Calculated properties

Within transition-state theory on optB88-vdW//r2SCAN+rVV10, the reaction MoO2Cl2 → MoO2Cl* + Cl* at a full inhibitor layer of trimethoxy(propyl)silane (bound by Si(nPr)(OMe)3 → SiC6H15O3* + ½ H2; 1.9 per nm²), less one molecule per cell, on clean Ru(0001) (1.57 nm² surface unit cell, gas-phase pressure of 10 Pa) (remark: not checked against measurements; an upper limit; with estimated vibrations) is found to have a log10 of the net turnover frequency in s⁻¹ at 250 °C, neglecting competing reactions of 4.2, a log10 of the net turnover frequency in s⁻¹ at 400 °C, neglecting competing reactions of 4.2 and a log10 of the net turnover frequency in s⁻¹ at 550 °C, neglecting competing reactions of 4.1.
Within transition-state theory on rev-vdW-DF2//r2SCAN+rVV10, the reaction [C5H7O2]* + MoO2Cl2 → Cl* + [C5H7O2]MoO2Cl* at a full inhibitor layer of acetylacetone (enol) (bound by Hacac + OH* → C5H7O2* + H2O; 0.7 per nm²) on SiOCH model surface of methylated a-SiO2 (2.8 Si-CH3/nm², 1.4 OH/nm²) (1.45 nm² surface unit cell, gas-phase pressure of 10 Pa) (remark: not checked against measurements; from a constrained structure, not a true saddle; one patch of a glass that a learned potential made; the product can fall back, so it assumes a further step that takes 1 s; the slab may have a lower form; with estimated vibrations) is found to have a log10 of the net turnover frequency in s⁻¹ at 250 °C, neglecting competing reactions of -23.6, a log10 of the net turnover frequency in s⁻¹ at 400 °C, neglecting competing reactions of -21.3 and a log10 of the net turnover frequency in s⁻¹ at 550 °C, neglecting competing reactions of -19.9.
The reaction O-H* + Hf(NMe2)4 → O-Hf(NMe2)3* + HNMe2 (Hf(NMe2)4 = tetrakis(dimethylamido)hafnium) at a full inhibitor layer of chlorotrimethylsilane (bound by SiMe3Cl + H* → SiC3H9* + HCl; 2.5 per nm²), less one molecule per cell, on amorphous HfO2 surface bearing 6.7 OH groups per nm² (1.19 nm² surface unit cell, gas-phase pressure of 10 Pa) was studied in transition-state theory on rev-vdW-DF2//r2SCAN+rVV10 (remark: not checked against measurements; from a constrained structure, not a true saddle; one patch of a glass that a learned potential made; with estimated vibrations), where its log10 of the net turnover frequency in s⁻¹ at 150 °C, neglecting competing reactions equals 1.0, its log10 of the net turnover frequency in s⁻¹ at 250 °C, neglecting competing reactions equals -0.2 and its log10 of the net turnover frequency in s⁻¹ at 350 °C, neglecting competing reactions equals -1.0.
The reaction [S]* + SiH(NMe2)3 → NMe2* + [S]SiH(NMe2)2* (SiH(NMe2)3 = tris(dimethylamino)silane) at a full inhibitor layer of butanethiol (bound by BuSH → C4H9* + S* + ½ H2; 2.7 per nm²) on clean W(110) (1.48 nm² surface unit cell, gas-phase pressure of 10 Pa) was studied in transition-state theory on optB88-vdW//r2SCAN+rVV10 (remark: not checked against measurements; an unconfirmed saddle; the product can fall back, so it assumes a further step that takes 1 s; the separated products may be too high; with estimated vibrations), where its log10 of the net turnover frequency in s⁻¹ at 150 °C, neglecting competing reactions equals -26.5, its log10 of the net turnover frequency in s⁻¹ at 250 °C, neglecting competing reactions equals -23.6 and its log10 of the net turnover frequency in s⁻¹ at 350 °C, neglecting competing reactions equals -22.6.
The reaction SiMe3(NMe2) → C5H14NSi* + H* (by C-H scission, on the surface's metal atoms; SiMe3(NMe2) = (dimethylamino)trimethylsilane) on bare tetragonal W2N(001), of the β-Mo2N type (1.46 nm² cell, gas at 10 Pa) was studied in transition-state theory on rev-vdW-DF2//r2SCAN+rVV10 (remark: this method missed its lab check on sticking probabilities; a structure isn't fully relaxed; its electronic state is in doubt; the slab has a lower form), where its log10 of the net turnover frequency in s⁻¹ at 150 °C, neglecting competing reactions equals 4.4, its log10 of the net turnover frequency in s⁻¹ at 250 °C, neglecting competing reactions equals 4.3, its log10 of the net turnover frequency in s⁻¹ at 350 °C, neglecting competing reactions equals 4.0 and its log10 of the net turnover frequency in s⁻¹ at 450 °C, neglecting competing reactions equals 3.2.
The reaction Ru(tmm)(CO)3 → Ru(tmm)(CO)2* + CO (Ru(tmm)(CO)3 = tricarbonyl(trimethylenemethane)ruthenium) at a full inhibitor layer of aniline (bound by aniline + OH* → C6H6N* + H2O; 4.2 per nm²), less one molecule per cell, on Cu2O(100) with 5.6×10¹⁴ cm⁻² bridging OH (copper native oxide model) (1.43 nm² surface unit cell, gas-phase pressure of 10 Pa) was studied in transition-state theory on r2SCAN+rVV10 (remark: not checked against measurements; from a constrained structure, not a true saddle; with estimated vibrations), where its log10 of the net turnover frequency in s⁻¹ at 150 °C, neglecting competing reactions equals -15.0, its log10 of the net turnover frequency in s⁻¹ at 250 °C, neglecting competing reactions equals -12.0 and its log10 of the net turnover frequency in s⁻¹ at 350 °C, neglecting competing reactions equals -10.1.
The reaction NH2* + nPrCOOH → C4H7O2* + NH3 (nPrCOOH = butanoic acid) on a-Si3N4 with an areal density of 4.3 per nm² for NH2 and 4.3 per nm² for NH (1.16 nm² surface unit cell, gas-phase pressure of 10 Pa) was studied in transition-state theory on optB88-vdW//r2SCAN+rVV10 (remark: r2SCAN+rVV10 missed its lab check on sticking probabilities; its edge-sharing tetrahedra may be unusually reactive; one patch of a glass that a learned potential made; the slab has a lower form), where its log10 of the net turnover frequency in s⁻¹ at 150 °C, neglecting competing reactions equals 1.4, its log10 of the net turnover frequency in s⁻¹ at 250 °C, neglecting competing reactions equals 1.1, its log10 of the net turnover frequency in s⁻¹ at 350 °C, neglecting competing reactions equals 0.8 and its log10 of the net turnover frequency in s⁻¹ at 450 °C, neglecting competing reactions equals 0.6.
Within transition-state theory on optB88-vdW//r2SCAN+rVV10, the reaction O-H* + MoO2Cl2 → O-MoO2Cl* + HCl at a full inhibitor layer of dichlorodimethylsilane (bound by SiMe2Cl2 + H* → SiC2H6Cl* + HCl; 3.6 per nm²) on amorphous Al2O3 surface bearing 7.2 OH groups per nm² (1.11 nm² surface unit cell, gas-phase pressure of 10 Pa) (remark: not checked against measurements; one patch of a glass that a learned potential made; the slab has a lower form; with estimated vibrations) is found to have a log10 of the net turnover frequency in s⁻¹ at 250 °C, neglecting competing reactions of -20.8, a log10 of the net turnover frequency in s⁻¹ at 400 °C, neglecting competing reactions of -16.2 and a log10 of the net turnover frequency in s⁻¹ at 550 °C, neglecting competing reactions of -13.2.
The reaction [C4H9S]* + AlCl3 → Cl* + [C4H9S]AlCl2* at a full inhibitor layer of butanethiol (bound by BuSH → C4H9S* + ½ H2; 6.1 per nm²), less one molecule per cell, on clean Cu(111) (1.48 nm² surface unit cell, gas-phase pressure of 10 Pa) was studied in transition-state theory on rev-vdW-DF2//r2SCAN+rVV10 (remark: not checked against measurements; from a constrained structure, not a true saddle; the product can fall back, so it assumes a further step that takes 1 s; the top may be a constrained point on the way into the layer; with estimated vibrations), where its log10 of the net turnover frequency in s⁻¹ at 150 °C, neglecting competing reactions equals -3.2, its log10 of the net turnover frequency in s⁻¹ at 250 °C, neglecting competing reactions equals -4.9 and its log10 of the net turnover frequency in s⁻¹ at 350 °C, neglecting competing reactions equals -6.1.
Within transition-state theory on r2SCAN+rVV10, the reaction MoO2Cl2 → MoOCl2* + O* at a full inhibitor layer of methanesulfonic acid (bound by MeSO3H → CH3SO3* + ½ H2; 5.9 per nm²) on bare Mo(110) (1.54 nm² cell, gas at 10 Pa) (remark: not checked against measurements; an inhibitor lifts off the surface, over an unknown barrier; from a constrained structure, not a true saddle; includes a rearrangement of the surface; the inhibitors move aside, over an unknown barrier; the product can fall back, so it assumes a further step that takes 1 s; the top may be a constrained point on the way into the layer; with estimated vibrations) is found to have a log10 of the net turnover frequency in s⁻¹ at 250 °C, neglecting competing reactions of -5.2, a log10 of the net turnover frequency in s⁻¹ at 400 °C, neglecting competing reactions of -6.9 and a log10 of the net turnover frequency in s⁻¹ at 550 °C, neglecting competing reactions of -8.2.
The reaction Mo(NtBu)2(NMe2)* + H2 → MoH(NtBu)2* + HNMe2 on AlN(0001), with NH2 on three in four of the top Al atoms and NH3 on the rest, carrying the product of N-H* + Mo(NtBu)2(NMe2)2 → N-Mo(NtBu)2(NMe2)* + HNMe2 (1.00 nm² surface unit cell, gas-phase pressure of 10 Pa) was studied in transition-state theory on r2SCAN+rVV10 (remark: not checked against measurements; the adsorbed and transition states count from slightly different forms of the surface; the polar slab has an unscreened field; the precursor's own reaction is doubtful; the reference surface relaxed to a lower form), where its log10 of the net turnover frequency in s⁻¹ at 150 °C, neglecting competing reactions equals -17.0, its log10 of the net turnover frequency in s⁻¹ at 250 °C, neglecting competing reactions equals -13.3, its log10 of the net turnover frequency in s⁻¹ at 350 °C, neglecting competing reactions equals -10.7 and its log10 of the net turnover frequency in s⁻¹ at 450 °C, neglecting competing reactions equals -8.9.
Within transition-state theory on rev-vdW-DF2//r2SCAN+rVV10, the reaction [C2H5O]* + Ru(EtCp)(dmpd) → dmpd* + [C2H5O]Ru(EtCp) (Ru(EtCp)(dmpd) = (2,4-dimethylpentadienyl)(ethylcyclopentadienyl)ruthenium) at a full inhibitor layer of ethanol (bound by EtOH → C2H5O* + ½ H2; 6.7 per nm²), less one molecule per cell, on TiN(100) (clean surface) (1.78 nm² surface unit cell, gas-phase pressure of 10 Pa) (remark: not checked against measurements; from a constrained structure, not a true saddle; the final products' energy is unknown; with estimated vibrations) is found to have a log10 of the net turnover frequency in s⁻¹ at 150 °C, neglecting competing reactions of -65.6, a log10 of the net turnover frequency in s⁻¹ at 250 °C, neglecting competing reactions of -53.3 and a log10 of the net turnover frequency in s⁻¹ at 350 °C, neglecting competing reactions of -45.0.
Within transition-state theory on r2SCAN+rVV10, the reaction O-H* + MoO2Cl2 → O-MoOCl2(OH)* at a full inhibitor layer of acetic acid (bound by AcOH + OH* → C2H3O2* + H2O; 3.9 per nm²), less one molecule per cell, on amorphous Ta2O5 surface bearing 4.7 OH groups per nm² (1.27 nm² surface unit cell, gas-phase pressure of 10 Pa) (remark: not checked against measurements; from a constrained structure, not a true saddle; one patch of a glass that a learned potential made; other bonds change too; the product can fall back, so it assumes a further step that takes 1 s; the slab has a lower form; with estimated vibrations) is found to have a log10 of the net turnover frequency in s⁻¹ at 250 °C, neglecting competing reactions of -5.7, a log10 of the net turnover frequency in s⁻¹ at 400 °C, neglecting competing reactions of -5.4 and a log10 of the net turnover frequency in s⁻¹ at 550 °C, neglecting competing reactions of -6.9.
The reaction O-H* + MoO2Cl2 → O-MoO2Cl* + HCl at a full inhibitor layer of bis(dimethylamino)dimethylsilane (bound by SiMe2(NMe2)2 + H* → SiC4H12N* + C2H7N; 2.3 per nm²), less one molecule per cell, on hydroxylated m-ZrO2(-111), bridging OH coverage 4.5 nm⁻² (1.33 nm² surface unit cell, gas-phase pressure of 10 Pa) was studied in transition-state theory on r2SCAN+rVV10 (remark: not checked against measurements; from a constrained structure, not a true saddle; the true top may be higher; with estimated vibrations), where its log10 of the net turnover frequency in s⁻¹ at 250 °C, neglecting competing reactions equals 4.2, its log10 of the net turnover frequency in s⁻¹ at 400 °C, neglecting competing reactions equals 4.2 and its log10 of the net turnover frequency in s⁻¹ at 550 °C, neglecting competing reactions equals 4.1.
The reaction O-H* + Mo(cht)(CO)3 → O-Mo(CO)3(cht·H)* (Mo(cht)(CO)3 = tricarbonyl(cycloheptatriene)molybdenum) on amorphous MoO3 slab with a surface OH density of 4.1 per nm², modeling the native oxide on molybdenum (1.46 nm² surface unit cell, gas-phase pressure of 10 Pa) was studied in transition-state theory on r2SCAN+rVV10 (remark: this method missed its lab check on sticking probabilities; an electron probably moves on adsorption; its electronic state is in doubt; one patch of a glass that a learned potential made; with estimated vibrations), where its log10 of the net turnover frequency in s⁻¹ at 150 °C, neglecting competing reactions equals -13.9, its log10 of the net turnover frequency in s⁻¹ at 250 °C, neglecting competing reactions equals -11.7, its log10 of the net turnover frequency in s⁻¹ at 350 °C, neglecting competing reactions equals -10.2 and its log10 of the net turnover frequency in s⁻¹ at 450 °C, neglecting competing reactions equals -9.1.
Within transition-state theory on HSE06-D3(BJ)//r2SCAN+rVV10, the reaction [C6H6N]* + MoCl5 → Cl* + [C6H6N]MoCl4 at a full inhibitor layer of aniline (bound by aniline + OH* → C6H6N* + H2O; 3.6 per nm²), less one molecule per cell, on (0001) surface of wurtzite CoO bearing 5.7 bridging OH groups per square nanometre, representing cobalt native oxide (1.40 nm² surface unit cell, gas-phase pressure of 10 Pa) (remark: not checked against measurements; from a constrained structure, not a true saddle; its electronic state is in doubt; other bonds change too; the reference layer relaxed to a lower form; with estimated vibrations) is found to have a log10 of the net turnover frequency in s⁻¹ at 400 °C, neglecting competing reactions of 4.1 and a log10 of the net turnover frequency in s⁻¹ at 550 °C, neglecting competing reactions of 4.0.